Calculations on tetragonal CdTaN$_2$ [I4$_1$/amd, No. 141] with DFT-PBEsol yield a formation energy per atom of -0.2 eV/atom. Calculations on monoclinic HfSe$_2$Br$_2$ [C2/m, No. 12] with r2SCAN+D3(BJ) yield a formation energy per atom of -1.4 eV/atom. With SevenNet-0 (machine-learned potential), we obtain for orthorhombic Ca$_2$ZnAsSb [Cmc2$_1$, No. 36] a formation energy per atom of -0.9 eV/atom. Calculations on monoclinic ZrTiAs$_2$O [C2/m, No. 12] with SevenNet-0 (machine-learned potential) yield a formation energy per atom of -1.5 eV/atom. Calculations on Si4GeSn3 [R3m] with TM (remark: doubtful: it includes the strain energy of another functional's geometry) yield a formation energy per atom of 0.2 eV/atom. Calculations on rhombohedral CuScAl$_4$O$_8$ [R3m, No. 160] with TM yield a formation energy per atom of -2.8 eV/atom. With MACE-MPA-0+D3(BJ) (machine-learned potential), we obtain for hexagonal YGaCO [P6$_3$mc, No. 186] a formation energy per atom of -1.4 eV/atom. Calculations on tetragonal NbAlC [P4/nmm, No. 129] with AM05 (remark: doubtful: it includes the strain energy of another functional's geometry) yield a formation energy per atom of -0.3 eV/atom. With SevenNet-l3i5+D3(BJ) (machine-learned potential), we obtain for orthorhombic MgZn$_3$F$_8$ [Immm, No. 71] a formation energy per atom of -2.7 eV/atom. With PET-MAD-S 1.6 (machine-learned potential), we obtain for tetragonal Y$_3$ZnAl$_2$ [P4/mmm, No. 123] a formation energy per atom of -0.4 eV/atom. With MS2, we obtain for trigonal CaAg$_2$Te$_2$ [P$\bar{3}$m1, No. 164] a formation energy per atom of -0.7 eV/atom. Calculations on tetragonal Y$_3$Sc$_2$GaN$_6$ [P4/mmm, No. 123] with DFT-PBEsol yield a formation energy per atom of -1.5 eV/atom.